Relaxed structures from a DFT study of O on P's site at the In core of the 30° Shockley partial in InP (F-43m)

They can include metastable forms and reference structures, such as a clean host or a free molecule. Learned potentials proposed many of the starting structures, and made any amorphous part.

The defect in the dipole's cell (In288OP287, charge +1), relaxed in r2SCAN:
576
Lattice="22.3452 -20.4671 0.9988 21.172 20.4671 -0.9253 0 0 16.707" pbc="T T T"
P 13.011 9.79 -0.409
In 27.551 7.212 -0.256
P 27.492 9.769 -0.257
In 15.428 10.634 -0.278
In 29.896 10.642 -0.342
P 25.141 6.374 -0.196
P 17.933 6.474 -0.229
In 20.312 7.438 -0.193
O 20.289 9.78 -0.202
In 22.502 10.558 -0.2
P 22.634 13.119 -0.16
P 15.469 13.192 -0.249
In 17.886 14.05 -0.166
In 25.07 13.989 -0.196
In 25.224 3.818 -0.136
P 17.968 16.597 -0.073
P 25.109 16.554 -0.113
In 20.39 17.471 -0.053
In 22.936 0.425 0.025
In 15.871 0.47 0.034
P 13.533 -0.463 0.139
In 27.997 -2.979 0.234
In 13.553 -3.024 0.293
P 30.531 -7.226 0.391
P 32.977 -3.74 0.368
In 11.175 -6.566 0.485
In 32.948 -6.318 0.482
P 11.23 -4.048 0.495
P 8.731 -7.284 0.621
In 6.331 -3.026 0.74
In 35.415 -2.925 0.85
P 6.392 -0.458 0.873
In 4.065 0.471 0.996
P 42.965 -0.442 1.102
In 40.569 0.42 1.171
P 4.411 3.004 1.248
P 35.622 -0.396 1.283
In 6.862 3.835 1.308
P 6.925 6.392 1.422
In 35.928 3.883 1.519
P 9.978 -0.638 1.63
P 35.969 6.435 1.559
In 9.362 7.209 1.617
P 11.897 2.923 1.716
P 33.522 3.126 1.69
In 31.146 7.285 1.702
P 31.117 9.831 1.729
In 19.173 10.563 1.719
In 11.803 10.677 1.664
In 14.305 3.826 1.845
P 14.245 6.385 1.762
P 28.76 6.385 1.827
P 16.726 9.776 1.769
In 26.258 10.625 1.811
In 28.829 3.823 1.888
In 21.579 3.868 1.942
P 21.502 6.46 1.87
In 16.662 7.222 1.857
In 23.942 7.216 1.896
P 23.817 9.769 1.853
P 19.127 13.125 1.869
P 26.287 13.176 1.877
In 21.51 14.053 1.942
P 31.264 -0.453 1.979
P 19.182 2.995 1.954
P 26.427 2.971 1.957
P 21.568 16.601 2.029
In 23.98 17.466 2.001
P 24.172 -0.431 2.108
In 12.246 0.411 2.144
In 19.348 0.436 2.131
In 26.576 0.415 2.071
P 16.948 -0.417 2.183
P 19.531 -17.487 2.3
In 21.937 -16.621 2.252
P 22.007 -14.062 2.336
In 24.422 -13.209 2.342
In 21.994 -6.39 2.339
P 21.927 -3.833 2.262
In 17.102 -2.975 2.298
In 24.34 -2.986 2.27
In 33.51 0.66 2.335
In 17.2 -13.194 2.399
P 17.199 -10.639 2.427
P 24.447 -10.65 2.372
In 19.608 -9.793 2.376
In 26.868 -9.804 2.417
P 19.582 -7.236 2.358
P 26.856 -7.244 2.385
In 14.75 -6.403 2.447
P 14.708 -3.843 2.407
P 29.232 -3.837 2.357
In 31.652 -2.95 2.393
In 29.279 -6.394 2.46
In 9.959 -3.105 2.475
P 31.737 -10.683 2.561
In 12.367 -9.821 2.566
P 12.352 -7.27 2.609
P 34.165 -7.217 2.598
In 7.523 -6.441 2.714
In 36.596 -6.396 2.825
P 7.554 -3.89 2.776
In 7.826 0.426 2.801
P 36.66 -3.841 2.92
In 39.106 -3.013 3.024
P 2.978 -0.443 3.101
P 39.373 -0.467 3.242
In 0.589 0.434 3.164
In 36.982 0.371 3.353
P 8.139 2.928 3.378
P 37.1 2.955 3.572
In 10.595 3.727 3.744
P 10.591 6.312 3.726
In 34.774 7.266 3.665
In 32.38 3.986 3.806
P 32.342 6.515 3.795
In 13.005 7.216 3.834
P 13.052 9.79 3.754
In 29.896 10.654 3.82
In 27.553 7.237 3.913
P 20.296 9.772 3.896
P 27.48 9.793 3.896
In 15.487 10.638 3.876
P 15.469 13.194 3.916
P 15.524 2.97 3.971
P 22.799 3.004 4.043
P 30.035 2.968 3.965
In 17.948 3.816 4.032
In 25.214 3.821 4.035
P 17.887 6.374 3.951
P 25.146 6.38 3.979
In 20.305 7.218 3.996
In 22.702 10.636 3.985
P 22.716 13.192 4.015
In 17.901 13.994 3.988
In 25.124 14.055 3.984
In 30.122 0.387 4.107
P 17.959 16.56 4.098
P 25.191 16.614 4.062
In 20.366 17.461 4.128
P 20.579 -0.429 4.205
P 27.73 -0.45 4.198
In 15.659 0.423 4.237
In 22.967 0.44 4.18
P 23.133 -17.476 4.338
In 25.553 -16.61 4.343
In 20.719 -2.985 4.345
In 18.318 -16.63 4.398
P 25.631 -14.053 4.435
In 20.797 -13.209 4.431
P 23.207 -7.24 4.436
In 18.376 -6.393 4.449
P 18.317 -3.836 4.379
P 25.562 -3.841 4.378
In 27.983 -2.993 4.42
P 13.22 -0.436 4.369
P 18.389 -14.067 4.474
In 28.056 -13.205 4.502
P 20.812 -10.648 4.463
P 28.097 -10.643 4.518
In 15.997 -9.8 4.526
In 23.228 -9.799 4.458
P 15.972 -7.247 4.518
In 25.627 -6.398 4.463
P 32.991 -3.729 4.543
In 13.472 -2.989 4.475
P 13.595 -10.657 4.622
In 30.526 -9.793 4.63
P 30.536 -7.221 4.568
In 11.107 -6.363 4.669
In 32.955 -6.311 4.659
P 11.053 -3.77 4.686
P 8.721 -7.26 4.793
In 6.436 -2.998 4.908
In 35.457 -2.971 5.022
P 6.74 -0.439 4.997
In 4.296 0.429 5.136
In 33.595 0.653 5.134
P 42.885 -0.448 5.292
In 40.496 0.426 5.375
P 4.449 2.983 5.413
P 35.841 -0.475 5.486
In 6.886 3.819 5.463
P 6.939 6.382 5.584
In 35.954 3.891 5.679
P 35.976 6.441 5.742
In 9.369 7.209 5.784
In 11.824 10.674 5.827
P 11.84 2.887 5.925
P 33.564 3.105 5.864
P 14.23 6.358 5.944
In 31.135 7.297 5.9
P 31.106 9.841 5.903
In 14.27 3.792 6.034
In 28.811 3.832 6.028
P 28.749 6.393 5.998
In 16.654 7.208 6.027
P 16.661 9.77 5.99
In 19.073 10.624 6.023
In 26.306 10.623 6.015
P 19.187 2.975 6.127
P 26.412 2.973 6.129
In 21.597 3.821 6.143
P 21.524 6.379 6.081
In 23.936 7.219 6.068
P 23.896 9.775 6.062
P 19.107 13.175 6.086
P 26.297 13.175 6.06
In 21.517 14.049 6.109
P 31.469 -0.381 6.183
P 21.579 16.603 6.194
In 23.987 17.482 6.159
P 16.966 -0.438 6.281
P 24.139 -0.432 6.295
In 19.359 0.423 6.269
In 26.535 0.417 6.271
In 21.923 -16.616 6.431
P 21.922 -3.835 6.448
In 24.333 -2.986 6.449
P 19.514 -17.484 6.477
P 22.002 -14.057 6.514
In 24.416 -13.197 6.52
P 24.45 -10.639 6.549
P 19.578 -7.235 6.543
In 21.991 -6.392 6.521
P 14.706 -3.859 6.534
P 29.26 -3.813 6.531
In 17.098 -2.991 6.455
In 17.206 -13.191 6.576
P 17.198 -10.636 6.613
In 19.608 -9.792 6.557
In 26.874 -9.793 6.599
P 26.867 -7.231 6.564
In 14.752 -6.415 6.604
In 29.293 -6.376 6.637
In 31.683 -2.906 6.57
In 12.102 0.402 6.564
P 31.753 -10.683 6.729
In 12.36 -9.828 6.699
P 12.352 -7.278 6.697
P 34.174 -7.22 6.772
In 7.526 -6.45 6.906
In 9.927 -3.102 6.917
In 36.607 -6.407 7.013
P 7.527 -3.904 6.999
P 36.655 -3.853 7.124
In 39.097 -3.017 7.2
P 3.009 -0.425 7.19
In 7.683 0.448 7.23
In 0.612 0.436 7.279
P 39.318 -0.462 7.46
In 36.927 0.442 7.606
P 8.092 2.967 7.581
P 9.933 -0.629 7.742
P 37.102 2.999 7.761
In 34.758 7.279 7.841
In 10.561 3.745 7.941
P 10.578 6.324 7.906
P 13.021 9.788 7.947
In 32.363 3.903 7.954
P 32.346 6.458 7.962
In 12.997 7.216 8.01
In 29.902 10.641 8.013
P 15.553 2.974 8.142
P 29.993 3.004 8.129
P 17.893 6.384 8.125
In 27.547 7.218 8.098
P 20.279 9.785 8.147
P 27.504 9.775 8.097
In 15.446 10.63 8.078
P 15.476 13.187 8.105
In 30.175 0.455 8.211
P 22.806 2.972 8.245
In 17.964 3.831 8.197
In 25.215 3.817 8.218
P 25.139 6.374 8.158
In 20.307 7.23 8.161
In 22.692 10.632 8.152
P 22.703 13.186 8.192
In 17.898 14.031 8.183
In 25.108 14.04 8.156
P 25.132 16.593 8.241
P 27.78 -0.431 8.344
P 17.975 16.586 8.279
In 20.393 17.469 8.299
P 20.531 -0.431 8.393
In 15.857 0.439 8.387
In 22.936 0.416 8.377
P 23.141 -17.476 8.503
In 25.563 -16.612 8.5
In 20.698 -2.985 8.524
P 13.521 -0.482 8.493
In 18.331 -16.622 8.585
P 25.636 -14.055 8.6
In 20.8 -13.205 8.611
P 20.818 -10.646 8.641
In 23.232 -9.795 8.636
P 23.214 -7.236 8.613
In 18.359 -6.392 8.628
In 25.631 -6.386 8.638
P 18.291 -3.833 8.56
P 25.571 -3.826 8.554
In 13.547 -3.038 8.647
In 27.994 -2.976 8.588
P 18.393 -14.061 8.655
In 28.065 -13.218 8.668
P 28.107 -10.652 8.69
In 15.974 -9.797 8.705
P 15.949 -7.239 8.7
P 30.538 -7.227 8.744
P 32.984 -3.744 8.721
P 13.559 -10.63 8.8
In 30.538 -9.8 8.802
In 11.174 -6.57 8.838
In 32.959 -6.323 8.835
P 11.225 -4.053 8.848
P 8.733 -7.284 8.974
In 6.349 -3.003 9.093
In 35.426 -2.934 9.204
P 6.396 -0.441 9.228
In 4.064 0.473 9.349
P 42.968 -0.443 9.456
In 40.569 0.41 9.525
P 35.626 -0.403 9.636
P 4.41 3.006 9.601
In 6.862 3.836 9.661
P 6.927 6.393 9.776
In 35.929 3.88 9.872
P 35.968 6.433 9.911
P 9.977 -0.639 9.985
P 33.522 3.124 10.041
In 9.364 7.209 9.971
In 11.82 10.672 10.025
P 11.892 2.92 10.071
P 14.244 6.381 10.116
In 31.142 7.287 10.058
P 31.11 9.834 10.093
In 14.299 3.823 10.197
In 28.823 3.827 10.243
P 28.756 6.389 10.183
In 16.666 7.22 10.202
In 23.934 7.222 10.245
P 16.666 9.778 10.183
P 23.898 9.778 10.234
In 26.308 10.629 10.193
P 26.304 13.183 10.229
P 31.265 -0.454 10.33
P 19.18 2.976 10.306
P 26.421 2.973 10.312
In 21.591 3.823 10.324
P 21.521 6.38 10.254
In 19.076 10.63 10.266
P 19.105 13.181 10.281
In 21.514 14.049 10.289
In 26.572 0.417 10.426
P 21.571 16.602 10.385
In 23.981 17.473 10.354
P 16.943 -0.428 10.538
P 24.165 -0.424 10.472
In 12.245 0.408 10.497
In 19.343 0.425 10.487
In 21.935 -16.622 10.605
P 21.925 -3.832 10.618
In 24.336 -2.98 10.628
P 19.53 -17.494 10.653
P 22.007 -14.063 10.69
In 24.422 -13.21 10.695
P 24.449 -10.65 10.724
In 19.606 -9.793 10.729
P 19.58 -7.236 10.712
P 26.857 -7.243 10.737
In 21.993 -6.389 10.693
P 29.233 -3.837 10.708
In 17.099 -2.983 10.653
In 31.654 -2.951 10.743
In 33.512 0.657 10.685
In 17.199 -13.195 10.752
P 17.196 -10.639 10.779
In 26.871 -9.803 10.767
In 14.748 -6.407 10.803
In 29.281 -6.394 10.811
P 14.705 -3.849 10.763
In 9.963 -3.103 10.831
P 31.748 -10.683 10.918
In 12.362 -9.822 10.924
P 12.35 -7.271 10.965
P 34.175 -7.221 10.956
In 7.533 -6.434 11.07
P 7.559 -3.884 11.13
In 36.608 -6.406 11.185
In 7.829 0.432 11.158
P 36.668 -3.85 11.279
In 39.118 -3.036 11.385
P 2.978 -0.437 11.456
In 0.588 0.435 11.518
P 39.379 -0.483 11.6
In 36.988 0.363 11.706
P 8.139 2.932 11.734
P 37.102 2.949 11.924
In 34.774 7.265 12.018
In 10.596 3.728 12.099
P 10.59 6.313 12.082
P 32.342 6.513 12.148
P 13.046 9.789 12.141
In 32.381 3.984 12.158
In 13.004 7.216 12.186
In 29.898 10.656 12.196
P 15.524 2.971 12.323
P 30.035 2.967 12.315
P 17.887 6.375 12.304
P 25.147 6.382 12.331
In 20.304 7.218 12.331
In 27.554 7.239 12.274
P 27.483 9.795 12.294
In 15.481 10.636 12.278
In 22.704 10.636 12.319
P 15.468 13.192 12.295
In 25.125 14.056 12.327
P 22.798 3.01 12.44
In 17.948 3.817 12.375
In 25.215 3.823 12.394
P 20.297 9.773 12.397
P 22.716 13.192 12.367
In 17.901 13.99 12.39
P 25.192 16.614 12.414
P 27.731 -0.45 12.55
In 30.123 0.386 12.458
P 17.96 16.556 12.487
In 20.367 17.46 12.481
P 20.579 -0.426 12.564
In 15.659 0.424 12.589
In 22.966 0.445 12.553
P 23.132 -17.476 12.692
In 18.318 -16.632 12.749
In 25.552 -16.611 12.697
P 18.316 -3.835 12.735
P 25.561 -3.84 12.732
In 20.718 -2.983 12.701
P 13.22 -0.436 12.723
P 18.389 -14.068 12.827
P 25.631 -14.054 12.789
In 20.796 -13.21 12.783
P 20.812 -10.649 12.815
In 23.228 -9.799 12.809
P 23.207 -7.24 12.789
In 18.376 -6.392 12.804
In 25.627 -6.398 12.815
In 13.473 -2.989 12.83
In 27.983 -2.993 12.771
In 28.055 -13.206 12.855
P 28.097 -10.644 12.869
In 15.997 -9.8 12.88
P 15.972 -7.247 12.874
P 30.536 -7.221 12.92
P 32.992 -3.729 12.894
P 13.595 -10.657 12.976
In 30.525 -9.794 12.98
In 11.108 -6.363 13.027
In 32.955 -6.311 13.01
P 11.054 -3.77 13.043
P 8.722 -7.259 13.154
In 6.436 -2.997 13.26
In 35.457 -2.971 13.374
P 6.74 -0.439 13.35
In 4.296 0.428 13.492
In 33.597 0.652 13.483
P 42.886 -0.45 13.648
In 40.496 0.425 13.729
P 35.842 -0.476 13.839
P 4.447 2.982 13.768
In 6.885 3.817 13.819
P 6.936 6.38 13.938
In 35.955 3.89 14.03
P 35.978 6.44 14.094
In 9.366 7.209 14.138
P 33.566 3.103 14.215
In 11.8 10.678 14.188
P 11.847 2.891 14.281
P 14.232 6.363 14.299
In 31.14 7.295 14.255
P 31.115 9.839 14.267
In 14.278 3.798 14.388
In 28.817 3.829 14.382
P 28.755 6.39 14.353
In 16.651 7.214 14.374
In 23.945 7.216 14.417
P 16.723 9.77 14.402
P 23.815 9.767 14.446
In 26.257 10.621 14.397
P 26.28 13.17 14.413
P 31.471 -0.381 14.533
P 19.19 2.996 14.48
P 26.418 2.971 14.483
In 21.585 3.871 14.526
P 21.505 6.462 14.465
P 19.13 13.124 14.502
In 21.517 14.054 14.457
In 23.989 17.476 14.513
P 16.97 -0.425 14.637
In 19.363 0.437 14.625
In 26.539 0.415 14.625
In 19.169 10.563 14.567
P 21.577 16.602 14.551
P 24.144 -0.433 14.657
P 19.514 -17.484 14.83
In 21.923 -16.616 14.784
P 21.923 -3.834 14.803
In 17.101 -2.981 14.81
In 24.335 -2.988 14.806
P 22.001 -14.058 14.867
In 17.207 -13.191 14.928
In 24.415 -13.198 14.873
P 24.448 -10.64 14.901
In 19.61 -9.792 14.91
In 26.871 -9.794 14.949
P 19.58 -7.235 14.897
P 26.866 -7.233 14.915
In 21.992 -6.392 14.874
P 14.709 -3.853 14.889
P 29.26 -3.814 14.882
In 31.682 -2.906 14.92
In 12.105 0.405 14.918
P 17.201 -10.636 14.965
In 14.755 -6.41 14.96
In 29.291 -6.376 14.988
P 31.737 -10.684 15.087
In 12.368 -9.826 15.056
P 12.356 -7.277 15.053
P 34.163 -7.217 15.129
In 7.517 -6.455 15.263
In 9.924 -3.105 15.272
In 36.593 -6.399 15.374
P 7.522 -3.909 15.353
P 36.648 -3.846 15.482
P 3.01 -0.431 15.546
In 39.086 -3 15.561
In 0.613 0.434 15.633
In 7.681 0.441 15.587
P 39.315 -0.45 15.817
P 8.092 2.962 15.936
In 36.922 0.449 15.96
P 9.935 -0.63 16.094
P 37.101 3.004 16.115
In 34.762 7.278 16.194
In 10.561 3.744 16.295
In 32.367 3.901 16.306
P 10.577 6.324 16.26
P 32.352 6.456 16.315
In 12.995 7.218 16.363
P 15.586 3.017 16.497
P 29.999 3.001 16.482
In 30.18 0.452 16.564
P 22.809 2.988 16.599
In 18.005 3.888 16.552
P 20.533 -0.424 16.747
P 27.785 -0.433 16.697
P 23.14 -17.477 16.856
In 18.331 -16.621 16.937
In 25.562 -16.613 16.854
P 18.294 -3.828 16.913
P 25.575 -3.832 16.906
In 20.701 -2.981 16.877
P 18.394 -14.06 17.007
P 25.634 -14.056 16.954
In 20.8 -13.205 16.964
In 28.062 -13.219 17.021
P 28.097 -10.654 17.044
P 20.819 -10.646 16.994
In 23.232 -9.796 16.99
P 23.215 -7.238 16.966
In 18.362 -6.388 16.982
In 25.633 -6.39 16.991
In 15.981 -9.795 17.058
P 15.953 -7.237 17.054
P 13.568 -10.63 17.153
In 30.523 -9.799 17.157
